compound & symmetry & method & result & lab value \\
\hline
orthorhombic Sr₂NiO₃ & No. 63 & r2SCAN & crystal density 4.70 g cm⁻³; signed distance to the hull of all other phases (positive above) 259 meV atom⁻¹; cohesive energy 4.93 eV atom⁻¹ & - \\
rhombohedral nickel(III) oxide & No. 167 & PBE & crystal density 6.01 g cm⁻³; signed distance to the hull of all other phases (positive above) 1 meV atom⁻¹; cohesive energy 4.55 eV atom⁻¹; D(EF) 0.38 per eV per atom & Ni2O3 (phase not stated): density = 4.83 g/cm³ \\
Fe(NH3)(NH2)Cl & P1 & r²SCAN+rVV10 & crystal density 2.27 g cm⁻³; cohesive energy 3.54 eV atom⁻¹ & - \\
monoclinic FeCrVO₇ & No. 9 & PBE & crystal density 1.60 g cm⁻³; signed distance to the hull of all other phases (positive above) 47 meV atom⁻¹; cohesive energy 5.40 eV atom⁻¹ & - \\
orthorhombic RbAgNd₂Se₄ & No. 63 & PBE & crystal density 5.53 g cm⁻³; signed distance to the hull of all other phases (positive above) 3 meV atom⁻¹ & - \\
LiCdP & R-3m & r2SCAN & crystal density 4.36 g cm⁻³; cohesive energy 2.55 eV atom⁻¹ & - \\
tetragonal CeRu₄B₄ & No. 137 & r2SCAN & crystal density 9.25 g cm⁻³; signed distance to the hull of all other phases (positive above) 40 meV atom⁻¹; cohesive energy 6.51 eV atom⁻¹; D(EF) 0.20 per eV per atom & - \\
hexagonal ZrW₄C₅ & No. 194 & PBE & crystal density 13.32 g cm⁻³; signed distance to the hull of all other phases (positive above) 192 meV atom⁻¹; cohesive energy 8.01 eV atom⁻¹; D(EF) 0.36 per eV per atom & - \\
TiTaOs2 & Pmma & PBE & crystal density 16.30 g cm⁻³; signed distance to the hull of all other phases (positive above) 11 meV atom⁻¹; cohesive energy 8.03 eV atom⁻¹; D(EF) 0.61 per eV per atom & - \\
tetragonal ZnMo₂O₂(P₂O₇)₂ & No. 114 & r²SCAN+U & crystal density 2.48 g cm⁻³; signed distance to the hull of all other phases (positive above) 57 meV atom⁻¹ & - \\
hexagonal ZrTaC₂ & No. 194 & r2SCAN & crystal density 10.26 g cm⁻³; cohesive energy 8.02 eV atom⁻¹; D(EF) 0.56 per eV per atom & - \\
KRhPtSb2 & P4/nmm & r2SCAN & crystal density 7.53 g cm⁻³; cohesive energy 3.90 eV atom⁻¹; D(EF) 0.59 per eV per atom & - \\
orthorhombic perovskite strontium plumbate & - & r2SCAN & crystal density 7.71 g cm⁻³; signed distance to the hull of all other phases (positive above) -23 meV atom⁻¹; cohesive energy 4.56 eV atom⁻¹ & density = 7.79 g/cm³ (orthorhombic distorted perovskite) \\
orthorhombic Sc₂Mn₃Ge & No. 40 & r2SCAN & crystal density 5.40 g cm⁻³; signed distance to the hull of all other phases (positive above) 66 meV atom⁻¹; cohesive energy 3.97 eV atom⁻¹; D(EF) 0.64 per eV per atom & - \\
orthorhombic MgCd₂S₃ & No. 44 & r²SCAN+rVV10 & crystal density 3.96 g cm⁻³; signed distance to the hull of all other phases (positive above) 21 meV atom⁻¹; cohesive energy 3.35 eV atom⁻¹ & - \\
trigonal Bi₂Te₂Se & No. 164 & r²SCAN+D4 & crystal density 7.52 g cm⁻³; D(EF) 0.033 per eV per atom & Bi2Te2Se (kawazulite, R-3m): density = 7.5 g/cm³ \\